An O atom (bonded to 1 In, 2 Ga and 1 Zn; 2.63 Å from the defect) at an O vacancy (charge 0; the missing O was bonded to 2 In and 1 Ga; nearest metals In at 1.4 Å, Ga at 1.7 Å, In at 2.2 Å, Ga at 3.7 Å and Ga at 3.7 Å) in amorphous InGaZnO4 (a-InGaZnO4) was studied in LAK on r²SCAN geometries (remark: such values missed their lab check; a learned potential made the glass), where its C_Q(¹⁷O) equals -3.93 MHz.
the gas-phase ion-pair formation e⁻ + Al(NEt2) → Al⁻ + NEt2⁺ (rearranged) + e⁻ was studied in CCSD(T)//ωB97X-D3(BJ) (remark: not checked against measurements), where its thermochemical threshold at 0 K equals 8.42 eV.
Within optB88-vdW//r²SCAN+rVV10, the reaction Hf(MeCp)2Me(OMe) → C14H19HfO* + H* (by C-H scission; Hf(MeCp)2Me(OMe) = methoxo(methyl)bis(methylcyclopentadienyl)hafnium) at a full inhibitor layer of butanethiol (bound by BuSH → C4H9S* + ½ H2; 5.7 per nm²), less one molecule per cell, on clean Ru(0001) (1.57 nm² supercell) (remark: not checked against measurements; an unconfirmed saddle) is found to have a transition-state level, with the zero of energy at the separated reactants of 1.16 eV, an E_TS − E_IS, with the adsorbed state as initial state (IS) of 2.17 eV and a change in transition-state energy due to the inhibitor (inhibited − uninhibited, most favorable site on each) of 2.74 eV.
dissociative electron attachment to gas-phase PtCl2(CO) yielding PtCl(CO)⁻ + Cl was studied in B2GP-PLYP-D3(BJ)//ωB97X-D3(BJ) (remark: not checked against measurements), where its thermochemical threshold at 0 K equals -1.28 eV.
Within LAK + Boltzmann transport with a constant mean free path, Y3Pd2Si3 (yttrium palladium silicide) in Cmcm (structure optimized with r2SCAN, axes chosen so that c > b > a) (remark: the same calculation in r2SCAN missed its lab check; so anisotropic that a polycrystal's value can lie far from the mean) is found to have an ordinary Hall coefficient R_0 at 295 K in a weak field parallel to a (negative for electron-like carriers) of -3.11 ×10⁻¹⁰ m³/C, an ordinary Hall coefficient for B ∥ b and ω_cτ ≪ 1 at 295 K (R_H < 0 for electrons) of 8.18 ×10⁻¹⁰ m³/C, a low-field ordinary Hall coefficient R_H at 295 K for B ∥ c of 8.46 ×10⁻¹⁰ m³/C and a direction-averaged initial slope dρ_H/dB of the ordinary Hall resistivity at 295 K (negative if electron-like) of 4.51 ×10⁻¹⁰ m³/C.
Within r²SCAN, t-phase HfO2 (space group P42/nmc) with 6.25 cation% Ce (epitaxially strained to the (111) plane of the polar phase at 0% biaxial strain, in its own lowest-energy orientation, single Hf30Ce2O64 SQS) (remark: not checked against measurements) is found to have a minimum pseudocubic lattice parameter of 5.080 Å, a pseudocubic lattice parameter b_pc, with a_pc ≤ b_pc ≤ c_pc of 5.085 Å and a longest pseudocubic lattice constant of 5.226 Å.
the post-reaction complex for the gas-phase ligand metathesis Al(CH3)3 + Si2H6 → AlH(CH3)2 + CH3SiH2SiH3 (singlet state) was studied in ωB97M-V//ωB97X-D3(BJ) (remark: not checked against measurements), where its 298 K enthalpy referenced to the isolated reactants equals -22.1 kJ/mol.
Within scalar-relativistic LDA, an isolated pair of neutral Ni and Br atoms (lowest electronic state found, relative to the separate atoms) (remark: not checked against measurements) is found to have an E_int at R = 1.2 Å of 34.10 eV, an E_int at R = 1.3 Å of 19.41 eV, an E_int at R = 1.4 Å of 10.10 eV, an E_int at R = 1.5 Å of 4.179 eV, an E_int at R = 1.6 Å of 0.454 eV and an E_int at R = 1.8 Å of -3.183 eV.
Within HSE06, near-interfacial V_O in an amorphous Al2O3/InGaZn4O7 bilayer, both layers amorphous (site in the amorphous Al2O3 film, 4.1 Å off interface 1, CN = 3 (Al), electron chemical potential at the a-InGaZn4O7 VBM, with respect to O2 molecules) (remark: one site in one model; not converged with the cell's size; not checked against measurements) is found to have an E^f (q = 0) of 5.73 eV.
The reaction La(C2H5)2* + F* + Zn(C2H5)2(g) → La(C2H5)3* + ZnF(C2H5)(g) at a top La atom (originally bonded to 9 F) on LaF3 (0001) (1.33 nm² surface cell) was studied in RPBE//r²SCAN+rVV10 (remark: not checked against measurements; a state may be metastable), where its reaction energy of the ligand's uptake equals 2.95 eV.
electron-impact ion-pair formation from gas-phase MoH(CO)3 giving Mo(CO)3⁺ and H⁻ was studied in PBE0-D3(BJ)//ωB97X-D3(BJ) (remark: not checked against measurements), where its thermochemical threshold at 0 K equals 9.15 eV.
the N–Br pair (neutral atoms, isolated) (head-on approach along the lowest potential curve found, at the stated c.m. energy) was studied in scalar-relativistic Hartree-Fock (remark: not checked against measurements), where its minimum interatomic separation R_min in a collision at 1000 eV equals 0.3992 Å and its minimum interatomic separation R_min in a collision at 3000 eV equals 0.2521 Å.
An In atom (bonded to 5 O and 1 H; to 6 O without the defect; 2.12 Å from the defect) at an O vacancy holding one H (charge -1; as H on metal; the missing O was bonded to 4 In; nearest metals In at 1.7 Å, In at 1.9 Å, In at 2.2 Å, In at 3.1 Å and In at 3.7 Å) in amorphous In-Ga-Zn oxide (In:Ga:Zn = 10:1:1) was studied in HSE06 on r²SCAN geometries (remark: such values missed their lab check, which had only other elements; a learned potential made the glass; it may ionize in a larger cell; metals trap two of the electrons, and in HSE06 such forms are almost never as stable as charge +1), where its C_Q (e²qQ/h) of ¹¹⁵In equals -164 MHz.
The reaction Si-O + H2O → Si-OH + H-O of one molecule with one Si-O bond in amorphous CaMgSi2O6 (at one 1.68 Å bond picked as typical, with the attacked Si bonded to 4 O, and the leaving O to 2 Si and 1 Ca at angles of 89° and 124° to the bond) was studied in r²SCAN on r²SCAN+rVV10 geometries (remark: the same calculation in r2SCAN+rVV10 missed its lab check on reaction energies; a learned potential made the glass; other bonds change too; the search is unsure in glasses with a metal; includes a lasting rearrangement of the glass), where its ΔE_rxn (vs. free molecule + empty glass, negative = favourable) equals 0.59 eV.
The reaction C2F3O2* + H* → CF3COOH at a full inhibitor layer of CF3COOH (bound by CF3COOH + OH* → C2O2F3* + H2O; 3.4 per nm²) on a-SiO2 (4.1 OH/nm²) (1.45 nm² supercell) was studied in r²SCAN+rVV10 (remark: one patch of a glass that a learned potential made; the slab has a lower form), where its H–O separation at the saddle point for the bond that forms equals 1.12 Å, its O–Si separation at the saddle point for the bond that forms equals 1.91 Å, its d_TS(O–H) of the bond cleaved in the reaction equals 1.31 Å, its d_TS(O–Si) of the bond cleaved in the reaction equals 1.80 Å, its TS imaginary frequency (lower bound) equals 196 cm-1 and its zero-point vibrational energy correction to the reaction barrier equals -0.07 eV.
Within ωB97M-V//ωB97X-D3(BJ), the dissociation of rearranged PbBr3⁺ into PbBr2 and Br⁺ in the gas phase (remark: not checked against measurements) is found to have a dissociation energy at 0 K of 4.10 eV.